Simulation summary

Calculations on the (02-21) surface of LaAc3O6 (space group P-3m1) with HSE06, as a correction to r2SCAN yield an ionisation energy (IE) of the most stable crystal face calculated with HSE06 of 5.51 eV and an E_vac − E_C (HSE06) of 0.42 eV. With DFT (r2SCAN), we obtain for CuInSi2O6 (space group C2/c) a volume of 11.6 Å³ per atom. Calculations on Mg9Zn2As4Te5 (space group R-3m) with r2SCAN+rVV10 yield a G of 30 GPa and a modulus of elasticity of 78 GPa. Calculations on tetragonal barium silver molybdenum oxide Ba4AgMo5O20 (space group No. 88) with r2SCAN+U (remark: the magnetic order is undecided) yield a net spin moment of 0.03 μ_B/atom. With the study of a defect (r2SCAN, against HSE06's band edges), we obtain for Li_{Be} in rhombohedral Be4BPS4 (space group No. 160) a defect formation enthalpy at mid-gap E_F under the growth conditions most favourable to the defect of -0.13 eV. With r2SCAN+rVV10, we obtain for the (111) facet of cubic CaBr2 (calcium dibromide) (space group No. 205) an ionisation energy of 7.46 eV. With DFT (r2SCAN), we obtain for tetragonal lithium actinium silver oxide LiAc2AgO4 (space group No. 123) a ρ of 8.14 g/cm^3 and a cohesive energy (E_coh) of 5.44 eV atom⁻¹. With DFT (r2SCAN), we obtain for LiMn2Si2Te6 (space group R-3) a ρ of 4.97 g/cm^3, an energy relative to the most stable decomposition products of 3 meV per atom, a cohesive energy (E_coh) of 3.26 eV atom⁻¹ and a N(E_F) of 0.28 per eV per atom. With DFT (r2SCAN), we obtain for cubic tantalum cobalt germanide TaCoGe (space group No. 216) a formation energy per atom of -0.48 eV atom⁻¹. Calculations on the (010) monoclinic aluminum iridium oxide AlIr2O6 surface (space group No. 12) with DFT (r2SCAN) yield a work function of 6.30 eV. With r2SCAN+U, we obtain for orthorhombic chromium(III) molybdate a net spin moment of 0.00 μ_B/atom. Calculations on Rh2MoO6 (space group P42/mnm) with r2SCAN+U yield a formation energy per atom of -1.43 eV atom⁻¹.